Calculated properties

* CdCoO₂ [R3̄m, No. 166]: PBEsol elastic stiffness c12 150.6 GPa, elastic stiffness c13 156.8 GPa, elastic stiffness c33 249.9 GPa, elastic stiffness c44 54.80 GPa, maximum spin magnetic moment on a single atom 2.490 Bohr magnetons
* CoAgCu2 [P-6m2]: PBEsol elastic stiffness c12 148.2 GPa, elastic stiffness c13 98.66 GPa, elastic stiffness c33 260.8 GPa, elastic stiffness c44 45.96 GPa, maximum spin magnetic moment on a single atom 1.702 Bohr magnetons, Poisson's ratio ν_H in the Hill approximation 0.349
* MnFeCo₂ [P4mm, No. 99]: PBEsol (remark: doubtful) elastic stiffness c12 1.25 GPa, elastic stiffness c13 116.0 GPa, elastic stiffness c33 262.5 GPa, elastic stiffness c44 182.2 GPa, maximum spin magnetic moment on a single atom 1.523 Bohr magnetons, Poisson's ratio ν_H in the Hill approximation 0.197
* CoPdNi [P3m1, No. 156]: PBEsol elastic stiffness c12 154.4 GPa, elastic stiffness c13 127.0 GPa, elastic stiffness c33 387.4 GPa, elastic stiffness c44 83.44 GPa, maximum spin magnetic moment on a single atom 1.817 Bohr magnetons, Poisson's ratio ν_H in the Hill approximation 0.307
* RhCo [P63/mmc]: PBEsol elastic stiffness c12 159.7 GPa, elastic stiffness c13 115.4 GPa, elastic stiffness c33 417.2 GPa, elastic stiffness c44 87.54 GPa, maximum spin magnetic moment on a single atom 1.756 Bohr magnetons, Poisson's ratio ν_H in the Hill approximation 0.281